We ran HSE on N_O + F near the interface of amorphous Al2O3 on amorphous InGaZnO4 (depth in a-InGaZnO4 = 0.2 Å, relative to interface 1) (remark: one site in one model; its depth differs with its charge; this method missed its lab check) and found that its isotropic N-14 hyperfine coupling of the atom with the most spin (charge state +3) is 41.8 MHz.
We ran HSE on N_O near the a-Al2O3/a-InGaZn4O7 interface (4-coordinated site (all Zn) in amorphous InGaZn4O7, 2.2 Å away from interface 1) (remark: one site in one model; this method missed its lab check) and found that its isotropic N-14 hyperfine coupling of the atom with the most spin (charge state +4) is 47.8 MHz.
When Al_Si near the Si3N4/Al0.25Ga0.75N heterointerface on the polar faces (Al0.25Ga0.75N(0001) metal face/a-Si3N4 interface 1, 2.6 Å into the Si3N4, at a site bonded to 4 N) is calculated with HSE (remark: one site in one model; the defect moves or rebonds away from this site; this method missed its lab check), the isotropic N-14 hyperfine coupling of the atom with the most spin (charge state 0) is 32.4 MHz.
We ran HSE on missing O atom with N added, near the boundary of amorphous Hf0.5Zr0.5O2 on amorphous SiO2 (depth in a-Hf0.5Zr0.5O2 = 1.2 Å, relative to interface 1) (remark: one site in one model; the defect moves or rebonds away from this site; this method missed its lab check) and found that its isotropic N-14 hyperfine coupling of the atom with the most spin (charge state +3) is 10.3 MHz.
We ran HSE on N on O's site near the interface of SiO2 on the polar faces of GaN (6.0 Å into the amorphous SiO2 from interface 2, the N face, (000-1), of GaN against SiO2, at a site bonded to 2 Si) (remark: one site in one model; this method missed its lab check) and found that its isotropic N-14 hyperfine coupling of the atom with the most spin (charge state +1) is 29.2 MHz.